DFT results

[DFT-r2SCAN] SrHfZrIr2 (No. 119): states at the Fermi level per eV per atom of its element (Sr 4d) = 0.53, states at the Fermi level per eV per atom of its element (Hf 5d) = 0.97, states at the Fermi level per eV per atom of its element (Zr 4d) = 1.10, states at the Fermi level per eV per atom of its element (Ir 5d) = 0.21
[r²SCAN+rVV10] AgIn2Te4 (No. 82): states at the Fermi level per eV per atom of its element (Ag 4d) = 0.34, states at the Fermi level per eV per atom of its element (In 5s) = 0.014, states at the Fermi level per eV per atom of its element (In 5p) = 0.082, states at the Fermi level per eV per atom of its element (Te 5s) = 0.014, states at the Fermi level per eV per atom of its element (Te 5p) = 0.90
[DFT-r2SCAN] TaNb6Sb (No. 200): states at the Fermi level per eV per atom of its element (Ta 5d) = 0.41, states at the Fermi level per eV per atom of its element (Nb 4d) = 0.45, states at the Fermi level per eV per atom of its element (Sb 5s) = 0.007, states at the Fermi level per eV per atom of its element (Sb 5p) = 0.022
[r²SCAN+rVV10] Ag2Te3Se4 (No. 15): states at the Fermi level per eV per atom of its element (Ag 4d) = 0.10, states at the Fermi level per eV per atom of its element (Te 5s) = 0.014, states at the Fermi level per eV per atom of its element (Te 5p) = 0.51, states at the Fermi level per eV per atom of its element (Se 4p) = 0.31
[DFT-r2SCAN] NbBe12 (No. 139): states at the Fermi level per eV per atom of its element (Nb 4d) = 0.92
[DFT-r2SCAN] WNi4Cu (No. 12): states at the Fermi level per eV per atom of its element (W 5d) = 0.99, states at the Fermi level per eV per atom of its element (Ni 3d) = 0.79, states at the Fermi level per eV per atom of its element (Cu 3d) = 0.24
[DFT-r2SCAN] Sc2RuGa8 (No. 123): states at the Fermi level per eV per atom of its element (Sc 3d) = 0.38, states at the Fermi level per eV per atom of its element (Ru 4d) = 0.50, states at the Fermi level per eV per atom of its element (Ga 4s) = 0.037, states at the Fermi level per eV per atom of its element (Ga 4p) = 0.17
[DFT-r2SCAN] Cr4Co8Al3Ge (No. 166): states at the Fermi level per eV per atom of its element (Cr 3d) = 1.05, states at the Fermi level per eV per atom of its element (Co 3d) = 0.31, states at the Fermi level per eV per atom of its element (Al 3p) = 0.10, states at the Fermi level per eV per atom of its element (Ge 4s) = 0.027, states at the Fermi level per eV per atom of its element (Ge 4p) = 0.12
[DFT-r2SCAN] ZrNi4Cd (F-43m): states at the Fermi level per eV per atom of its element (Zr 4d) = 0.36, states at the Fermi level per eV per atom of its element (Ni 3d) = 0.62, states at the Fermi level per eV per atom of its element (Cd 4d) = 0.009
[DFT-r2SCAN] Na2YIrO6 (No. 14): states at the Fermi level per eV per atom of its element (Y 4d) = 0.065, states at the Fermi level per eV per atom of its element (Ir 5d) = 1.51, states at the Fermi level per eV per atom of its element (O 2p) = 0.44
[DFT-r2SCAN] Pd8CuAs2 (No. 8): states at the Fermi level per eV per atom of its element (Pd 4d) = 0.34, states at the Fermi level per eV per atom of its element (Cu 3d) = 0.25, states at the Fermi level per eV per atom of its element (As 4s) = 0.089, states at the Fermi level per eV per atom of its element (As 4p) = 0.42
[DFT-r2SCAN] MgPdAl2 (No. 62): states at the Fermi level per eV per atom of its element (Pd 4d) = 0.087, states at the Fermi level per eV per atom of its element (Al 3p) = 0.23